First-principles data

compound & space group & system & theory & remark & result \\
\hline
As1 S2 & - & point defect V$_\text{S}^{0}$ (next to 1 S) in a sheet, 30-atom simulation cell & r²SCAN & - & calculated widest gap near the Fermi level 1.849 eV; calculated gap between filled and empty levels 1.849 eV \\
tetragonal Li1 Rb1 Te1 & P4/nmm, tetragonal & point defect H$_\text{i}^{0}$, 48-atom simulation cell & MN15-L & - & net spin moment of the cell 1 μB \\
Ru3CoNi2 & Cm & - & MACE-MPA-0 (machine-learned potential) & - & volume 13 Å³ per atom \\
Ag1 Hf1 Zn1 & - & thin (10$\bar{1}$0)-oriented layer, thickness ≈ 13 Å, indices referred to the ordered cell & BEEF-vdW & - & work function 4.3 eV \\
Ti4NiZn & P4/mmm & (110) surface, 8.4 Å film & LDA & - & work function 3.6 eV \\
TiO$_{2}$-II & Pbcn, orthorhombic & point defect La$_\text{Ti}$, site fraction 1/8 & r2SCAN+D3(BJ)-ATM & - & net spin moment of the cell 1 μB; largest spin moment on one atom 0.356 μB \\
Cu2HgSnTe4 & I-42m & Fe substituting for Cu, 1 in 8 & r²SCAN & doubtful: the moment doesn't fit the electron count, so bands are partly filled on this k-mesh & net spin moment of the cell 3.37 μB; largest spin moment on one atom 3.150 μB \\
RbNa4I5 & C2/m & (010) surface, 6.9 Å film & HSE03 & - & electron affinity 2.1 eV \\
orthorhombic Au1 Cs1 P1 Rb1 & Ama2, orthorhombic & - & r²SCAN & - & energy of formation -0.6 eV per atom \\
Pt2AuCu & P63/mmc & Zn substituting for Cu, 12.5% Zn & r²SCAN & - & lattice constant a 2.771 Å; lattice constant c 18.11 Å; mean distance from the doped site to its 12 nearest neighbours 2.695 Å; change in volume per atom 0.218 % \\
monoclinic Pd2 V1 & C2/m, monoclinic & - & optPBE-vdW & - & density of states within about 0.4 eV of the Fermi level 0.868 states/eV per atom \\
tetragonal Ba9 Ca2 Sr1 & P4/mmm, tetragonal & point defect Ba$_\text{Ca}^{0}$, 24-atom simulation cell & BEEF-vdW & - & density of states within about 0.4 eV of the Fermi level 1.507 states/eV per atom \\
Zr2Ta3C5 & R-3m & O substituting for C (site 3 of 3), 6.67% O & r²SCAN & - & lattice constant a 3.227 Å; lattice constant c 39.55 Å; mean distance from the doped site to its 6 nearest neighbours 2.413 Å; change in volume per atom 0.702 % \\
rhombohedral Ge1 In2 Mn1 O6 & R3, rhombohedral & - & PBE0 & - & calculated gap between filled and empty levels 2.512 eV; largest spin moment on one atom 4.342 μB \\
Ti5CuAl4 & P4/mmm & neutral Al vacancy (site 1 of 2), 40-atom cell, from the pure elements & r2SCAN+rVV10 & - & defect formation energy 3.2 eV \\
AgInSn2 & P4/mmm & (110) surface, 11.7 Å film & MS-B86bl & - & density of states within about 0.2 eV of the Fermi level 0.461 states/eV per atom \\
trigonal Cu1 O6 Sr1 Te1 & P312, trigonal & point defect Te$_\text{i}^{0}$, 27-atom cell, μ$_{i}$ = μ$_{i}$(pure element) & SevenNet-l3i5 (machine-learned potential) & - & defect formation energy -3.1 eV \\
tetragonal Nb6 Pt1 V1(100) slab & I4/mmm, tetragonal & d$_{slab}$ = 4.6 Å & HSE & doubtful & density of states within about 0.2 eV of the Fermi level 0.967 states/eV per atom \\
trigonal Co2 Cu9 Sb1 & P$\bar{3}$m1, trigonal & - & PBEsol+DMFT & not the ground state & largest lasting moment of a d shell in the paramagnet 1.311 μB; largest instantaneous moment of a d shell 1.713 μB; mass enhancement of the quasiparticles 3.870 \\
orthorhombic B2 K1 O6 Ta1 & Pmn2$_{1}$, orthorhombic & point defect P$_\text{O}$ (site 2 of 4), site fraction 1/24 & GGA-PBEsol & - & net spin moment of the cell 1 μB; largest spin moment on one atom 0.476 μB \\
Hf2Zr2TiS10 & Cm & neutral Hf-on-Zr antisite (site 2 of 2), 30-atom cell, from the pure elements & HSE06+D3(BJ) & doubtful: it includes the strain energy of another functional's geometry & defect formation energy -0.1 eV \\
tetragonal Pd1 Pt3 Si4 Zr2 & P$\bar{4}$m2, tetragonal & point defect Zr$_\text{i}^{0}$, 40-atom cell, μ$_{i}$ = μ$_{i}$(pure element) & r²SCAN & - & defect formation energy 4.3 eV \\
Mo2 S3 Se1 & - & 2D form & TASK & doubtful & ionization potential 6.1 eV \\
monoclinic C8 Hf5 Ti3 & C2/m, monoclinic & - & MS-PBEl & doubtful: it includes the strain energy of another functional's geometry & energy of formation -0.4 eV per atom \\